First-principles data

We ran PBEsol on r2SCAN+rVV10 geometries on a free-standing (001) slab of polar orthorhombic (Pca21) ZrO2 with 6 cation layers (P ∥ c, 1×2 lateral cell, 2 OH⁻ on the positive end and 2 H⁺ on the negative end, 1 Zr replaced by Ta and 1 O replaced by N per 53 Å² cell, dopants in the central layers) (remark: not checked against measurements) and found that its solution energy (taking up monoclinic TaON and giving off monoclinic ZrO2) is 0.488 eV per Ta.
When a free-standing (101) slab of tetragonal (P42/nmc) Hf0.5Zr0.5O2 with 6 cation layers (indexed on a 3.6 × 3.6 × 5.2 Å cell, Hf and Zr in alternate planes, bare, doped with 1 Ta for Hf and 1 N for O per 45 Å² cell, dopants in the middle layers) is calculated with r2SCAN+rVV10 (remark: not checked against measurements; the doped film is only metastable), the solution energy (taking up monoclinic TaON and giving off monoclinic HfO2) is 0.599 eV per Ta and the magnitude of the change on doping in the vacuum-level step is 0.01 eV.